Relaxed structures from a DFT study of TaCl5 adsorbed on fluorinated rutile TiO2(110), with 5.2 terminal F and 5.2 bridging F per nm²

They can include metastable forms and reference structures, such as a clean host or a free molecule. Learned potentials proposed many of the starting structures, and made any amorphous part.

A slab (Cl5F12H12O72TaTi36), relaxed in r2SCAN+rVV10 with the first 54 atoms held:
138
Lattice="10.9719 0 0 3.3121 10.4601 0 0 0 32" pbc="T T F"
H 0.694 0.504 5
H 3.074 2.247 5
H 5.455 3.991 5
H 7.835 5.734 5
H 10.216 7.477 5
H 12.597 9.221 5
H 6.2 1.511 5.433
O 2.484 1.582 5.391
O 4.865 3.325 5.391
H 8.581 3.255 5.433
H 10.962 4.998 5.433
O 7.245 5.068 5.391
H 2.371 6.741 5.433
O 9.626 6.812 5.391
H 4.751 8.485 5.433
O 12.007 8.555 5.391
H 7.132 10.228 5.433
O 3.415 10.299 5.391
O 6.676 0.872 6.001
O 9.057 2.615 6.001
O 11.438 4.358 6.001
O 2.846 6.102 6.001
O 5.227 7.845 6.001
O 7.608 9.588 6.001
Ti 0 0 7.27
Ti 5.486 0 7.27
O 9.032 0.152 7.27
O 4.321 1.591 7.27
Ti 2.381 1.743 7.27
Ti 7.867 1.743 7.27
O 11.413 1.895 7.27
O 6.701 3.335 7.27
Ti 4.761 3.487 7.27
Ti 10.247 3.487 7.27
O 2.821 3.639 7.27
O 9.082 5.078 7.27
Ti 1.656 5.23 7.27
Ti 7.142 5.23 7.27
O 5.202 5.382 7.27
O 11.463 6.821 7.27
Ti 4.037 6.973 7.27
Ti 9.523 6.973 7.27
O 7.583 7.125 7.27
O 2.871 8.565 7.27
Ti 6.417 8.717 7.27
Ti 11.903 8.717 7.27
O 9.963 8.869 7.27
O 5.252 10.308 7.27
O 6.676 0.872 8.538
O 9.057 2.615 8.538
O 11.438 4.358 8.538
O 2.846 6.102 8.538
O 5.227 7.845 8.538
O 7.608 9.588 8.538
O 2.405 1.735 9.285
O 4.779 3.473 9.283
O 7.166 5.221 9.279
O 9.545 6.963 9.278
O 11.929 8.71 9.279
O 3.338 10.452 9.279
O 8.619 0.723 10.532
Ti 6.684 0.852 10.502
O 4.758 1 10.54
O 11.005 2.465 10.527
Ti 3.576 2.596 10.533
Ti 9.061 2.606 10.502
O 7.142 2.744 10.544
O 2.41 4.206 10.527
Ti 11.45 4.335 10.508
O 9.525 4.486 10.543
O 4.792 5.954 10.531
Ti 2.847 6.092 10.502
O 11.902 6.227 10.542
O 7.172 7.698 10.528
Ti 5.238 7.827 10.503
O 3.311 7.972 10.545
O 9.551 9.44 10.527
Ti 7.611 9.578 10.509
O 5.693 9.72 10.54
Ti 1.16 0.826 10.556
Ti 5.951 4.337 10.599
Ti 8.323 6.071 10.556
Ti 10.693 7.807 10.58
Ti 13.064 9.546 10.576
O 2.402 1.734 11.843
O 4.776 3.478 11.813
O 7.162 5.224 11.812
O 9.539 6.966 11.816
O 11.914 8.704 11.813
O 3.331 10.455 11.812
O 6.681 0.852 12.516
O 9.093 2.6 12.516
O 11.465 4.333 12.528
O 2.86 6.071 12.517
O 5.255 7.842 12.516
O 7.625 9.576 12.528
O 9.021 0.158 13.747
Ti 7.931 1.663 13.696
Ti 10.314 3.406 13.733
Ti 1.722 5.151 13.733
O 5.212 5.404 13.748
Ti 4.104 6.894 13.697
Ti 6.492 8.627 13.732
Ti 8.871 10.369 13.733
O 4.353 1.555 13.817
Ti 2.445 1.669 13.801
O 11.416 1.905 13.795
O 6.749 3.297 13.77
O 2.825 3.648 13.797
O 9.123 5.035 13.797
O 11.503 6.778 13.797
O 7.585 7.138 13.777
O 2.905 8.518 13.769
O 9.963 8.879 13.778
O 5.291 10.276 13.815
Ti 4.816 3.421 13.893
Ti 7.197 5.154 13.91
Ti 9.587 6.896 13.908
Ti 11.97 8.65 13.911
Ti 3.369 10.395 13.89
F 6.71 0.859 15.011
F 9.064 2.592 15.011
F 11.452 4.35 15.025
F 2.877 6.097 15.011
F 5.241 7.819 15.011
F 7.634 9.563 15.025
F 4.843 3.58 15.626
F 14.185 10.423 15.623
F 2.376 1.762 15.673
F 7.141 5.248 15.654
F 9.52 6.991 15.655
F 11.9 8.732 15.655
Cl 4.66 1.374 17.615
Cl 5.367 9.927 17.616
Cl 11.083 2.123 17.653
Cl 2.716 4.029 17.652
Ta 2.387 1.746 17.949
Cl 2.404 1.725 20.192

A slab (Cl5F12H12O72TaTi36), relaxed in r2SCAN+rVV10 with the first 54 atoms held:
138
Lattice="10.9719 0 0 3.3121 10.4601 0 0 0 32" pbc="T T F"
H 0.694 0.504 5
H 3.074 2.247 5
H 5.455 3.991 5
H 7.835 5.734 5
H 10.216 7.477 5
H 12.597 9.221 5
H 6.2 1.511 5.433
O 2.484 1.582 5.391
O 4.865 3.325 5.391
H 8.581 3.255 5.433
H 10.962 4.998 5.433
O 7.245 5.068 5.391
H 2.371 6.741 5.433
O 9.626 6.812 5.391
H 4.751 8.485 5.433
O 12.007 8.555 5.391
H 7.132 10.228 5.433
O 3.415 10.299 5.391
O 6.676 0.872 6.001
O 9.057 2.615 6.001
O 11.438 4.358 6.001
O 2.846 6.102 6.001
O 5.227 7.845 6.001
O 7.608 9.588 6.001
Ti 0 0 7.27
Ti 5.486 0 7.27
O 9.032 0.152 7.27
O 4.321 1.591 7.27
Ti 2.381 1.743 7.27
Ti 7.867 1.743 7.27
O 11.413 1.895 7.27
O 6.701 3.335 7.27
Ti 4.761 3.487 7.27
Ti 10.247 3.487 7.27
O 2.821 3.639 7.27
O 9.082 5.078 7.27
Ti 1.656 5.23 7.27
Ti 7.142 5.23 7.27
O 5.202 5.382 7.27
O 11.463 6.821 7.27
Ti 4.037 6.973 7.27
Ti 9.523 6.973 7.27
O 7.583 7.125 7.27
O 2.871 8.565 7.27
Ti 6.417 8.717 7.27
Ti 11.903 8.717 7.27
O 9.963 8.869 7.27
O 5.252 10.308 7.27
O 6.676 0.872 8.538
O 9.057 2.615 8.538
O 11.438 4.358 8.538
O 2.846 6.102 8.538
O 5.227 7.845 8.538
O 7.608 9.588 8.538
O 2.399 1.73 9.282
O 4.785 3.477 9.279
O 7.164 5.22 9.278
O 9.549 6.966 9.279
O 11.929 8.709 9.279
O 3.336 10.451 9.285
O 8.624 0.723 10.526
Ti 1.201 0.856 10.533
Ti 6.684 0.86 10.502
O 4.762 1 10.544
O 11.001 2.464 10.526
Ti 9.068 2.596 10.509
O 7.143 2.743 10.541
O 2.411 4.21 10.53
Ti 11.442 4.345 10.502
O 9.522 4.485 10.541
O 4.791 5.956 10.528
Ti 2.858 6.084 10.502
O 11.902 6.229 10.545
O 7.169 7.697 10.528
Ti 5.231 7.835 10.508
O 3.312 7.977 10.54
O 9.551 9.44 10.531
Ti 7.618 9.568 10.502
O 5.689 9.717 10.54
Ti 3.577 2.596 10.598
Ti 5.947 4.333 10.556
Ti 8.317 6.068 10.579
Ti 10.689 7.804 10.577
Ti 13.067 9.547 10.554
O 0.013 0 11.842
O 2.393 1.737 11.811
O 4.778 3.485 11.811
O 7.156 5.226 11.815
O 9.531 6.965 11.812
O 11.921 8.714 11.81
O 6.711 0.861 12.516
O 9.079 2.597 12.527
O 11.448 4.33 12.516
O 2.872 6.101 12.515
O 5.24 7.84 12.528
O 7.611 9.572 12.516
Ti 5.455 0.056 13.695
O 4.37 1.56 13.739
Ti 7.829 1.808 13.732
Ti 10.208 3.55 13.732
Ti 12.595 5.284 13.695
O 11.49 6.774 13.738
Ti 4.005 7.027 13.731
Ti 6.387 8.77 13.732
Ti 10.945 0.05 13.799
O 9.037 0.165 13.822
O 11.412 1.904 13.823
O 6.739 3.3 13.77
O 2.824 3.662 13.776
O 9.116 5.041 13.771
O 5.198 5.401 13.803
O 7.579 7.144 13.804
O 2.906 8.532 13.785
O 9.954 8.882 13.776
O 5.287 10.275 13.787
Ti 2.358 1.783 13.891
Ti 4.73 3.53 13.91
Ti 7.114 5.28 13.908
Ti 9.504 7.025 13.911
Ti 11.883 8.758 13.889
F 6.677 0.863 15.01
F 9.063 2.618 15.024
F 11.457 4.364 15.01
F 2.849 6.085 15.01
F 5.245 7.832 15.024
F 7.635 9.589 15.01
F 2.528 1.747 15.623
F 11.871 8.588 15.622
F 4.809 3.438 15.654
F 7.188 5.18 15.654
F 9.568 6.923 15.655
F 3.36 10.407 15.671
Cl 8.727 0.345 17.6
Cl 11.332 2.254 17.598
Cl 3.013 8.151 17.661
Cl 5.617 10.059 17.66
Ta 3.34 10.436 17.944
Cl 10.974 0.013 20.186
